{"formula": "BaSr5N3H3", "sg": "P31m", "xc": "PBEsol", "effective mass of electrons [m_0]": 0.62}
{"formula": "triclinic InAlSe2", "sg": "P-1", "xc": "WC", "theoretical energy band gap [eV]": 0.56}